Calculations on Ti6RuTeSe (P-6) with r2SCAN meta-GGA yield an electronic DOS in a window of about ±0.4 eV centered on the Fermi energy of 0.877 states/eV per atom.

With r2SCAN meta-GGA, we obtain for Sc2InAlN4 (P4mm, tetragonal) a me* of 0.31 m0.

Calculations on calcite-type InBO3 (uniaxially strained by +2% along [1-100]) with DFT-LDA yield a me* of 0.44 m0.

Calculations on VPt3Zn2 (P4/mmm, tetragonal) (under biaxial strain of +1.6% in the (001) plane) with SevenNet-l3i5 (machine-learned potential) yield a V/N of 15 Å3/atom.

Calculations on BaFe4O7 (P63/m, hexagonal) (uniaxially strained by +1.5% along [1-100]) with MACE-MPA-0 (machine-learned potential) (remark: not the ground state) yield an E_strain of 1.173 meV per atom and a uniaxial tensile stress (negative in compression) of 1.797 GPa.

With r2SCAN meta-GGA, we obtain for Rh4Ni3PtGe4 (P-43m) (at 6 GPa) a V/N of 14 Å3/atom.

With WC, we obtain for WIr2Co (I4/mmm, tetragonal) (parallel spins) a net magnetization of 0.3 μB/atom.

Calculations on Hf3Zr3VBi2 (P-62m, hexagonal) with HSE12 yield a V/N of 22 Å3/atom.